Computed values

ordered BeSe0.25S0.75 in P-43m, no. 215 was studied in r²SCAN+rVV10, where its crystallographic density Dx equals 2.93 g/cc, its decomposition energy (negative if stable) equals 12 meV atom⁻¹ and its cohesive energy equals 4.59 eV/atom.
Within r²SCAN, Mg13Ti5O12N6 in C2/m is found to have a difference in reflectivity between polarization directions at a wavelength of 555 nm of 52 points.
Within r²SCAN, Al3Te5 (3 0 1) in Pnnm, no. 58 is found to have a specific surface energy of 0.30 J/m2.
CsCu3S2 in P-3m1, no. 164 (temperature: 900, bands: hse06, carriers: holes, doping: 19) was studied in phonons at Γ and the response to a field (r²SCAN), where its static dielectric constant εs (AMSET input) equals 6.5 and its effective polar optical phonon energy equals 12 meV.